DFT results

- wet-chemical oxidation of the germanium–silicon bond in GeH$_{2}$(SiH$_{3}$)–SiH$_{3}$ (SiGe cluster model) by aqueous peracetic acid, +3 explicit H2O, 1 M etchant, 1-step oxidation: r2SCAN-D4/SMD//B3LYP-D4 (remark: this method missed its lab check; ωB97M-V's barriers for Ge and SiGe are far above those from measured etch rates) largest free energy barrier at 25 °C measured from the reactants or any preceding minimum 70.9 kJ/mol, base-10 logarithm of the per-bond Eyring rate in s⁻¹ at 25 °C and an etchant concentration of 1 mol L⁻¹ 0.4
- the aqueous cleavage of the Si-O bond of SiF3-OGe(OH)3 (a cluster model of SiGe's oxide) by OH⁻, 3 further explicit waters, etchant at 1 mol/L, an alternative to the lowest path found, associative path: r2SCAN-D4/SMD//B3LYP-D4 (remark: this method missed its lab check) largest free energy barrier at 25 °C measured from the reactants or any preceding minimum 72.3 kJ/mol
- aqueous Ge-O scission with H$_{3}$PO$_{4}$ as the etching species (GeCl$_{3}$-OGeH$_{3}$ cluster for GeO$_{2}$), 3 additional explicit water molecules, 1 M etchant, associative mechanism: PBE0-D3(BJ)/SMD//B3LYP-D4 (remark: this method missed its lab check) largest free energy barrier at 25 °C measured from the reactants or any preceding minimum 57.4 kJ/mol, base-10 logarithm of the per-bond Eyring rate in s⁻¹ at 25 °C and an etchant concentration of 1 mol L⁻¹ 2.7
- aqueous cleavage of the Sn-O bond of Sn(OH)3-OSn(OH)2CH3 (a cluster model of a tin-oxo resist) by OH⁻, 3 extra explicit H2O, [etchant] = 1 M, hydrolysis pathway: LC-ωPBE-D3(BJ)/SMD//B3LYP-D4 (remark: this method missed its lab check; the metal has fewer neighbors than in many solids, so may react far more easily than its film; the metal may hold too few waters; ωB97M-V's barriers on metals are below measured ones; forms with a further bridge, which can be much lower, were left out) largest free energy barrier at 25 °C measured from the reactants or any preceding minimum 26.3 kJ/mol, base-10 logarithm of the per-bond Eyring rate in s⁻¹ at 25 °C and an etchant concentration of 1 mol L⁻¹ 8.2